At the r2SCAN+rVV10 level, a slab of Pca2_1 ZrO2(111) in contact on both sides with the (111) surface of short-circuited tungsten electrodes (6 cation planes thick, bcc W strained to fit the film, abrupt single-domain model, polarization counted from cubic fluorite, planes counted from the interface that the polarization points away from) (remark: not checked against measurements; the electrode is strained by up to 7.2%) shows a density of states at the Fermi level in cation plane 1 of 0.086 per eV per cation, a density of states at the Fermi level in cation plane 2 of 0.0049 per eV per cation, a density of states at the Fermi level in cation plane 3 of 0.00033 per eV per cation, a density of states at the Fermi level in cation plane 4 of 0.00038 per eV per cation, a density of states at the Fermi level in cation plane 5 of 0.0061 per eV per cation and a density of states at the Fermi level in cation plane 6 of 0.11 per eV per cation. At the r2SCAN+rVV10 level, a shorted capacitor of polar (Pca21) Hf0.5Zr0.5O2 (001) between Mo(110) electrodes (8 cation planes thick, ordered alloy, bcc Mo strained to fit the film, abrupt single-domain model, polarization counted from cubic fluorite, with 1/6 O added for each outermost cation at its top interface, polarized toward the top interface, planes counted from the interface that the polarization points away from) (remark: not checked against measurements) shows a density of states at the Fermi level in cation plane 1 of 0.083 per eV per cation, a density of states at the Fermi level in cation plane 2 of 0.0045 per eV per cation, a density of states at the Fermi level in cation plane 3 of 0.00026 per eV per cation, a density of states at the Fermi level in cation plane 4 of 2.1e-05 per eV per cation, a density of states at the Fermi level in cation plane 5 of 4.9e-05 per eV per cation and a density of states at the Fermi level in cation plane 6 of 0.00071 per eV per cation.